Calculated properties

With EAM (force field), we obtain for trigonal Co-Pd-Ni compound Co$_6$PdNi (#156) a lowest optical-branch frequency at the BZ center (negative for an imaginary mode) of 47.22 cm⁻¹.
With PET-MAD-S 1.6+D3(BJ) (machine-learned potential), we obtain for tetragonal potassium silver vanadium oxide KAg$_2$VO$_4$ (#121) (remark: doubtful: it relaxed to a cell whose proportions differ from the given one's by over 8%) a lowest optical-branch frequency at the BZ center (negative for an imaginary mode) of -28.32 cm⁻¹.